Computed values

Li3MgZrNb3W4O24 (R3)
functional: r²SCAN
ε_∞: 4.96
frequency of the softest optical mode at the Brillouin-zone center: 50 cm^-1
maximum zone-center phonon frequency with LO-TO splitting: 983 cm^-1
average frequency ω_avg of the polar lattice vibrations: 166 cm^-1

orthorhombic Ga₂Se₅ (P2₁2₁2)
functional: r²SCANh
ε_∞: 6.93
frequency of the softest optical mode at the Brillouin-zone center: 32 cm^-1
maximum zone-center phonon frequency with LO-TO splitting: 294 cm^-1

triclinic Mg₂Ti₃O₈ (P1̄)
functional: PBE0
ε_∞: 4.28
frequency of the softest optical mode at the Brillouin-zone center: 126 cm^-1
maximum zone-center phonon frequency with LO-TO splitting: 835 cm^-1

monoclinic Cu₅V₂O₁₀ (P2₁/c)
functional: HSE06, on the structure from r²SCAN+U
ε_∞: 4.59

tetragonal IrTaO₄ (I4₁md)
functional: r²SCANh
ε_∞: 6.73
frequency of the softest optical mode at the Brillouin-zone center: 116 cm^-1
maximum zone-center phonon frequency with LO-TO splitting: 860 cm^-1

monoclinic Hf₂ZrO₆ (C2/m)
functional: r²SCAN0
ε_∞: 3.51
frequency of the softest optical mode at the Brillouin-zone center: 79 cm^-1
maximum zone-center phonon frequency with LO-TO splitting: 989 cm^-1

LiNbWO6 (R3)
functional: r²SCANh
ε_∞: 3.91
frequency of the softest optical mode at the Brillouin-zone center: 164 cm^-1
maximum zone-center phonon frequency with LO-TO splitting: 901 cm^-1

cubic BaSr₇Ti₈O₂₄ (Pm3̄m)
functional: r²SCANh
ε_∞: 5.28
frequency of the softest optical mode at the Brillouin-zone center: -107 cm^-1
maximum zone-center phonon frequency with LO-TO splitting: 848 cm^-1

CaAlO(BO3) (P63)
functional: r²SCAN
ε_∞: 2.25
frequency of the softest optical mode at the Brillouin-zone center: -76 cm^-1
maximum zone-center phonon frequency with LO-TO splitting: 1425 cm^-1

trigonal ScAl₁₃N₁₄ (P3)
functional: r²SCAN
ε_∞: 4.38
frequency of the softest optical mode at the Brillouin-zone center: 219 cm^-1
maximum zone-center phonon frequency with LO-TO splitting: 908 cm^-1
average frequency ω_avg of the polar lattice vibrations: 617 cm^-1

trigonal Bi₂Ti₃O₉ (P3c1)
functional: r²SCANh
ε_∞: 5.92
frequency of the softest optical mode at the Brillouin-zone center: -27 cm^-1
maximum zone-center phonon frequency with LO-TO splitting: 859 cm^-1

YMg5Al9C10 (P1)
functional: r²SCANh
ε_∞: 7.61
frequency of the softest optical mode at the Brillouin-zone center: 150 cm^-1
maximum zone-center phonon frequency with LO-TO splitting: 820 cm^-1

rhombohedral Na₂SnGeI₃Br₃ (R3)
functional: r²SCAN
ε_∞: 4.57

triclinic Na₃Li₂Cu₃Ti₄O₁₂ (P1̄)
functional: r²SCAN+U
ε_∞: 4.95
frequency of the softest optical mode at the Brillouin-zone center: 72 cm^-1
maximum zone-center phonon frequency with LO-TO splitting: 774 cm^-1
lowest polar phonon frequency: 141 cm^-1
birefringence in the static limit: 2.45

triclinic Na₅Mn₂AlF₁₂ (P1̄)
functional: HSE06, on the structure from r²SCAN+U
ε_∞: 1.95

MgZnSiO4 (Pnma)
functional: r²SCAN
ε_∞: 3.04
frequency of the softest optical mode at the Brillouin-zone center: 58 cm^-1
maximum zone-center phonon frequency with LO-TO splitting: 1054 cm^-1

monoclinic Na₄ZnO₃ (Cc)
functional: r²SCAN
ε_∞: 3.06
frequency of the softest optical mode at the Brillouin-zone center: 54 cm^-1
maximum zone-center phonon frequency with LO-TO splitting: 596 cm^-1
average frequency ω_avg of the polar lattice vibrations: 94 cm^-1

orthorhombic ThVO₃ (Pnma)
functional: HSE06, on the structure from r²SCAN+U
ε_∞: 5.10

Li3Sr3La5O12 (Pm)
functional: HSE
ε_∞: 3.90
frequency of the softest optical mode at the Brillouin-zone center: 38 cm^-1
maximum zone-center phonon frequency with LO-TO splitting: 614 cm^-1

NiNb2O6 (P42/mnm)
functional: HSE06, on the structure from r²SCAN+U
ε_∞: 5.49

monoclinic LuZnF₅ (C2/c)
functional: PBE0
ε_∞: 2.14
frequency of the softest optical mode at the Brillouin-zone center: 61 cm^-1
maximum zone-center phonon frequency with LO-TO splitting: 601 cm^-1

tetragonal Ag₂AlBSe₄ (I4̄)
functional: r²SCAN
ε_∞: 7.02
frequency of the softest optical mode at the Brillouin-zone center: 25 cm^-1
maximum zone-center phonon frequency with LO-TO splitting: 554 cm^-1
average frequency ω_avg of the polar lattice vibrations: 75 cm^-1

hexagonal LiSrP (P6₃/mmc)
functional: r²SCAN
ε_∞: 6.97

monoclinic Be₂Si₂AsP₃ (C2)
functional: r²SCANh
ε_∞: 8.53
frequency of the softest optical mode at the Brillouin-zone center: 171 cm^-1
maximum zone-center phonon frequency with LO-TO splitting: 613 cm^-1

tetragonal RhVO₄ (I4₁md)
functional: r²SCAN+U
ε_∞: 15.76
lowest optical phonon frequency: -134 cm^-1
maximum zone-center phonon frequency with LO-TO splitting: 805 cm^-1
refractive index for light polarised along the slowest principal axis: 4.12
maximum principal value of the vanadium Born effective charge tensor: 8.73 e

triclinic Zr₃TiNb₄O₁₂N₄ (P1)
functional: HSE
ε_∞: 6.61
frequency of the softest optical mode at the Brillouin-zone center: 91 cm^-1
maximum zone-center phonon frequency with LO-TO splitting: 860 cm^-1

NaMg2AlSe4 (Pmn21)
functional: r²SCAN
ε_∞: 4.18
frequency of the softest optical mode at the Brillouin-zone center: 49 cm^-1
maximum zone-center phonon frequency with LO-TO splitting: 397 cm^-1
average frequency ω_avg of the polar lattice vibrations: 245 cm^-1

monoclinic Mg₃Nb₂O₈ (P2/c)
functional: PBE0
ε_∞: 3.68
frequency of the softest optical mode at the Brillouin-zone center: 57 cm^-1
maximum zone-center phonon frequency with LO-TO splitting: 846 cm^-1

orthorhombic Li₄Al₂Ti₅Nb₄O₂₅ (Cmc2₁)
functional: r²SCAN
ε_∞: 4.49
lowest optical phonon frequency: 74 cm^-1
maximum zone-center phonon frequency with LO-TO splitting: 906 cm^-1
refractive index for light polarised along the slowest principal axis: 2.18
maximum principal value of the niobium Born effective charge tensor: 7.06 e

monoclinic Rb₄NaLu₃Ta₂O₁₂ (C2)
functional: r²SCANh
ε_∞: 3.15
frequency of the softest optical mode at the Brillouin-zone center: 31 cm^-1
maximum zone-center phonon frequency with LO-TO splitting: 728 cm^-1

rhombohedral Ca₂Ti₃O₈ (R3̄m)
functional: PBE0
ε_∞: 4.13
frequency of the softest optical mode at the Brillouin-zone center: -115 cm^-1
maximum zone-center phonon frequency with LO-TO splitting: 738 cm^-1

Li3Ta3OS2F12 (Cc)
functional: r²SCANh
ε_∞: 2.51
frequency of the softest optical mode at the Brillouin-zone center: 24 cm^-1
maximum zone-center phonon frequency with LO-TO splitting: 957 cm^-1